Computed values

## a single Hf adatom at an A step (with a square microfacet) of Pd(111)
PBEsol results
remark: the same calculation in r2SCAN+rVV10 missed its lab check on barriers; the adatom is metastable, as it's lower once it enters or rearranges the surface
upper-terrace diffusion barrier (hopping): 0.091 eV
step-edge diffusion barrier (hopping along the step's foot): 0.633 eV
descent saddle-point energy for the hop mechanism, relative to the upper-edge adsorption site: 1.360 eV
ES barrier for descent by hopping, E_saddle(step) − E_saddle(terrace): 1.269 eV
descent saddle-point energy for the exchange mechanism, relative to the upper-edge adsorption site: 0.224 eV
ES barrier for descent by exchange, E_saddle(step) − E_saddle(terrace): 0.133 eV

## wurtzite-type ZnO with sodium substituted on 25% and boron on 25% of the cation sites, 0 GPa, Zn24Na12B12O48 quasirandom supercell, single configuration, one polar domain
LDA results
remark: the same calculation in r2SCAN+rVV10 missed its lab check; uncertain, as one strain is very soft
piezoelectric coefficient d33: 15.3 pm/V
piezoelectric coefficient d31: -6.2 pm/V
piezoelectric coefficient d15: -14.2 pm/V

## elementary step HCOOH* → CHOH* + O* on EtCp-covered Mo(110) (2.3 EtCp nm⁻²), surface cell area 1.75 nm²
r²SCAN+rVV10//rev-vdW-DF2 results
remark: the same calculation in rev-vdW-DF2 missed its lab check on clean surfaces' barriers
activation barrier relative to the adsorbed reactant: 0.71 eV
transition-state energy relative to the separately adsorbed products: 2.04 eV

## amorphous In-Ga mixed oxide with a molar In-to-Ga ratio of 2:1, O atom (bonded to 3 In and 1 Ga; 2.82 Å from the defect) at an O vacancy holding two H (charge +2; as one H on metal and a hydroxyl; the missing O was bonded to 1 In and 2 Ga; nearest metals Ga at 1.8 Å, Ga at 2.0 Å, In at 2.6 Å, In at 3.3 Å and In at 3.3 Å)
LAK on r²SCAN geometries results
remark: such values missed their lab check; a learned potential made the glass; includes a lasting rearrangement of the glass
nuclear quadrupole coupling constant C_Q of ¹⁷O: -1.52 MHz

## rutile TiO2 (P42/mnm), Os on Ti's site, charge +3, spin 1/2, about D2h symmetry, nucleus: Ti with 6 O at 1.91 to 2.09 Å, 3.64 Å from the atom with the most spin, mean of 4 alike
HSE06 results
net spin within the atom's Voronoi cell: 0.005 electrons
net s-electron spin within the atom's projector augmented-wave sphere: 0.001 electrons
p-orbital spin population in the atom's PAW sphere: 0.001 electrons
d contribution to the site's PAW-sphere spin magnetisation: 0.004 electrons

## amorphous Ga-Zn mixed oxide with a molar Ga-to-Zn ratio of 1:1, O atom (bonded to 2 Ga and 1 Zn; 2.89 Å from the defect) at an O vacancy (charge +2; the missing O was bonded to 2 Ga and 1 Zn; nearest metals Ga at 2.7 Å, Ga at 3.2 Å, Ga at 3.3 Å, Zn at 3.4 Å and Ga at 3.5 Å)
r2SCAN results
remark: not checked against measurements; a learned potential made the glass; includes a lasting rearrangement of the glass; without the cell's charged background, about 0.2 eV higher per unit of positive charge; with the core hole its sign may differ
O 1s BE shift (initial state only) vs. mean O BE of the defect-free film: 0.23 eV
initial-state chemical shift of the O 1s XPS binding energy from the same atom's defect-free value: 0.03 eV

## otherwise H-covered Ge(001)-2×1, reaction InCl3(g) → InCl2* + Cl* (dissociative adsorption) at the two atoms of one dimer (bare Ge and bare Ge), 2.56 nm² cell
rev-vdW-DF2//r²SCAN+rVV10 results
remark: not checked against measurements
reaction energy ΔE, separated reactants → product: -2.03 eV

## SiH2F2(a) → SiHF2(a) + H(a) on the Rh(211) facet
optB88-vdW//rev-vdW-DF2 results
remark: the same calculation in rev-vdW-DF2 missed its lab check; it probably has a faster way to split; no saddle, as the path falls straight to the products; a reactant or product has no intact minimum; further bonds break past the saddle
maximum energy along the proposed reaction path, relative to the gas-phase reactant: -1.80 eV

## polar orthorhombic (Pca21) ZrO2 with Tb on 6.25% of the cation sites and compensating vacancies on 1.56% of the O sites, stress-free, one quasi-random Zr30Tb2O63 cell, uniform polarization reversal with oxygen crossing the cation planes, through Pbcm
LDA results
remark: the same calculation in r2SCAN+rVV10 missed its lab check; real films switch at far lower fields
intrinsic coercive field from max. dE/dP along the path, forward switching: 16.3 MV/cm
backward intrinsic coercive field (maximum-slope estimate from the switching path): 14.8 MV/cm

## diamond (Fd-3m) with B_C defects at a concentration of 1.4×10²¹ cm⁻³ (site fraction 0.781%), neutral dopants in a periodic supercell, undoped r2SCAN lattice parameters, without SOC
r2SCAN results
remark: the same calculation in HSE06 missed its lab check
theoretical doping-induced band gap change between the host-like band edges: -0.105 eV

## alpha-Al2O3 (R-3c), C on Al's site next to Cl on O's site, in its lowest form at each charge
DD-r²SCAN results
remark: not checked against measurements
(+/2+) CTL above the VBM: 4.91 eV
rate of change with pressure of ET − EV for the (+2/+1) level: -24 meV/GPa
pressure coefficient of the energy separation from the (+2/+1) level up to the CBM: 74 meV/GPa

## aqueous cleavage of the In-O bond of In(OH)2(H2O)-OZn(OH)(H2O)2 (a cluster model of an oxide of In, Ga, Zn or Sn, such as IGZO or ITO) by HF with H3O⁺, with 3 extra explicit solvent waters and 1 molar etchant (already assembled), an alternative to the lowest-lying pathway found, new ligand first attaches to the metal center
ωB97M-V/C-PCM//B3LYP-D4 results
remark: this method missed its lab check; the metal has fewer neighbors than in many solids, so may react far more easily than its film; the metal may hold too few waters; ωB97M-V's barriers on metals are below measured ones; forms with a further bridge, which can be much lower, were left out
overall free-energy barrier ΔG‡ (25 °C, largest climb from the reactants or any earlier minimum): 58.8 kJ mol⁻¹

## the aqueous cleavage of the Si-Si bond of SiF3-SiH2OH (a cluster model of silicon) by OH⁻, 3 further explicit waters, etchant at 1 mol/L, associative path
ωB97M-V/C-PCM//B3LYP-D4 results
remark: this method missed its lab check
Gibbs free energy of association of the separated reactants into the reactant complex at 25 °C: -27.4 kJ mol⁻¹
first transition-state free energy with respect to infinitely separated reactants (silicon–oxygen bond formation and hydrogen transfer, 25 °C): -11.8 kJ mol⁻¹
G(first intermediate, adduct) − G(separated reactants) at 25 °C: -85.4 kJ mol⁻¹
Gibbs energy of the second transition state relative to the separated reactants (Si-O forms, Si-Si breaks and H transfer, 25 °C): 5.4 kJ/mol
relative free energy of the bond-cleaved second intermediate bearing a new group on its center (25 °C, sum of isolated reactants set to zero): -32.6 kJ mol⁻¹
ΔG‡ of TS3 (step with 3 H transfers) with respect to the separated reactants at 25 °C: -11.8 kJ mol⁻¹

## OH-covered a-HfO2 with 6.7 OH sites per nm², reaction O-ZrCl3* + H2O → O-ZrCl2(OH)* + HCl (co-reactant's ligand exchange; following O-H* + ZrCl4 → O-ZrCl3* + HCl; the grafted Zr is bonded to one O and one OH of the surface), 1.19 nm² supercell
transition-state theory on HSE06-D3(BJ)//r²SCAN+rVV10 results
remark: r2SCAN+rVV10 missed its lab check on barriers; a higher saddle may lie on the way; one patch of a glass that a learned potential made; the barrier may be largely the molecule's release from another site; the products lie above the transition state; the saddle may be that of another motion
log10 of the rate constant (s⁻¹) for reaction from the adsorbed state at 400 °C: 8.0

## gaseous Ti(OtBu)3, name: tris(tert-butoxo)titanium
binary-encounter-Bethe (BEB) theory on G0W0 levels//ωB97X-D3(BJ) results
remark: not checked against measurements
total ionisation cross section σ_ion for 8 eV electrons: 0.0877 Å²
total ionisation cross section σ_ion for 10 eV electrons: 0.297 Å²
total ionisation cross section σ_ion for 12 eV electrons: 1.46 Å²
total ionisation cross section σ_ion for 15 eV electrons: 5.56 Å²
total ionisation cross section σ_ion for 20 eV electrons: 15.5 Å²
total ionisation cross section σ_ion for 30 eV electrons: 29.9 Å²

## γ-InSe (R3m) with As on 3.12% of the Se sites (5.3×10²⁰ cm⁻³), bulk layered crystal, periodic array of neutral dopants, site beside 3 In (in its layer's lower half, along z), at the undoped r2SCAN+rVV10 lattice, site symmetry 3m, no spin-orbit coupling
HSE06 on r²SCAN+rVV10 geometries results
remark: not checked against measurements; another form is close in energy, and other methods may prefer it
hole Fermi energy (Ev − EF) with the acceptors replaced by host atoms and their holes compensated by jellium: 0.333 eV

## bilayer of α-In2Se3-type Al2Se3 (fourfold side down) in AbBcA CaAbC stacking, sites labeled bottom to top, uppercase for anions and lowercase for cations
optB86b-vdW results
remark: not checked against measurements; rough, as the gap is nearly or fully closed
ΔV (top vacuum − bottom vacuum): -3320.8 mV
interlayer shear mode of rigid layers: 12.6 cm^-1
LB mode frequency (rigid-layer approximation): 26.4 cm^-1

## rutile SnO2 (P42/mnm), In on Sn's site next to In on Sn's site, charge +1, spin 3/2, about C1 symmetry, nucleus: O with 2 Sn at 2.16 to 2.18 Å and 1 In at 2.30 Å, 3.37 Å from the atom with the most spin
HSE06 results
remark: a lower, rearranged state exists; a state with opposed spins is lower; the ground state is unsure
principal component of A(¹⁷O) with the smallest absolute value: 26.7 MHz
intermediate-magnitude principal value of the ¹⁷O hyperfine tensor: 27.1 MHz
¹⁷O A-tensor eigenvalue of largest magnitude: -105 MHz
core contribution to the ¹⁷O Fermi contact term: 37.8 MHz

## hafnium on the silicon site near the HfO2/silicon(001) interface, 8.1 Å into the Si from interface 2, the lower (001) face of Si against HfO2, at a site bonded to 4 Si
HSE06 results
remark: one site in one model; a metastable level; includes a wider rearrangement of the stack; its depth differs with its charge; includes rebonding
vertical charge transition level above the Si VBM (charge +2 → +1): 0.31 eV
relaxation energy after the vertical transition from charge +2 to +1: 0.17 eV
vertical charge transition level above the Si VBM (charge +1 → +2): -0.24 eV
relaxation energy after the vertical transition from charge +1 to +2: 0.39 eV
mass-weighted structural difference between the equilibrium geometries in charge states +2 and +1: 7.7 amu^½ Å

## α-cristobalite SiO2(101) with 4.9 single silanols per nm², band of the bend of OH bonded to Si and Zr (mixed with the Si-O stretch of OH bonded to Si; one mode per cell) at the reacting site before the step Zr-O-H* + Hf(NMe2)4 → Zr-O-Hf(NMe2)3* + HNMe2 (earlier: ZrCl4 binds at O-H and loses Cl as HCl, then H2O replaces the grafted group's Cl with OH, releasing HCl (three times)), 1.6 nm² cell
r²SCAN+rVV10 results
assigned motion's contribution to the vibrational band: 52 %

## W in place of one Si atom 5.3 Å below the Si-terminated ZrSi2(021) surface, axes c < a < b, W relaxes off the site
rev-vdW-DF2 results
distance between W and the closest Zr atom: 2.89 angstrom

## ZrN(100) surface carrying 1.2 adsorbed hydrogen atoms per nm², with no adsorbates beforehand, 0.84 nm² surface cell
r²SCAN+rVV10 results
remark: from a provisional projection
mean ICOHP per H–Zr bond, added H with 1 Zr neighbours: -3.58 eV
mean ICOBI per H–Zr bond, added H with 1 Zr neighbours: 0.69

## SiC (P63mc), wurtzite structure, in shear on (10-10) along [-12-10], other stresses relaxed
RPBE results
shear stress (true) at 1.4% applied shear strain: 2.70 GPa
shear stress (true) at 3.5% applied shear strain: 6.73 GPa
shear stress (true) at 7% applied shear strain: 13.2 GPa
shear stress (true) at 10.5% applied shear strain: 19.2 GPa
shear stress (true) at 14% applied shear strain: 24.6 GPa
shear stress (true) at 17.5% applied shear strain: 29.1 GPa

## surface step Al(C2H5)2* + CuCl* → Al(C2H5)2Cl* + Cu* on the Al/Cu-terminated (001) surface of η2-CuAl, indexed with b < c < a
harmonic transition-state theory on RPBE//rev-vdW-DF2 results
remark: the path's real top is probably higher; only an estimate, as no saddle converged
log10(kf/s⁻¹) at 200 °C, per site at unit coverages: 5.9
log10(kf/s⁻¹) at 300 °C, per site at unit coverages: 7.1
log10(kf/s⁻¹) at 400 °C, per site at unit coverages: 7.9
base-10 logarithm of the per-site reverse rate constant in s⁻¹ at 300 °C and unit coverages: 7.5